Calculated properties

HSE06 run on RbTl2TaSe4 [No. 121] finished: calculated band gap = 2.8 eV
LAK run on Sc2Al3P3S3 [No. 25] finished: calculated band gap = 2.4 eV
DD-RSH-CAM run on MoS2 [No. 187], -1.5% biaxial strain in the (0001) plane finished: calculated band gap = 1.8 eV
M05 run on Na2InBiCl6 [No. 146] finished: calculated band gap = 4.9 eV
r2SCAN run on Zr4FeN2 [No. 63], spins alternating (001) planes finished: calculated band gap = 0.0 eV
GW (G0W0@HSE06) run on NaLiMnS2 [No. 8] finished: calculated band gap = 4.3 eV
HSE12s run on Ag3AuSb4Te4 [No. 2], P-1 order with 50% unlike pairs finished: calculated band gap = 0.0 eV
HSE06 run on CuGeSbSe [No. 160], on the lattice of CuGeAsSe finished: calculated band gap = 0.0 eV
AK13 run on In3Sc2N5 [No. 12], +3% uniaxial strain along [001], other dimensions held finished: calculated band gap = 1.6 eV
evGW@r2SCAN run on Sr2NiPdS4 [No. 12] finished: calculated band gap = 1.0 eV
HSE06 run on KCd4Bi3 [No. 123] finished: calculated band gap = 0.0 eV
LDA run on Mn2CuPb [F-43m] finished: calculated band gap = 0.0 eV